DFT results

DFT (r2SCAN) gives an O atom (bonded to 1 In, 1 Ga and 1 Zn; 3.63 Å from the defect) at interstitial H (charge -1; as a hydroxyl; nearest metals Zn at 2.5 Å, Ga at 2.6 Å, Ga at 2.6 Å, Zn at 2.7 Å and In at 3.0 Å) in InGaZnO$_{4}$ with an amorphous structure (remark: such values missed their lab check; a learned potential made the glass; it may ionize in a larger cell; metals trap two of the electrons, and in HSE06 such forms are almost never as stable as charge +1; includes a lasting rearrangement of the glass) a C_Q(¹⁷O) of 5.54 MHz and an electric field gradient asymmetry parameter of 0.78.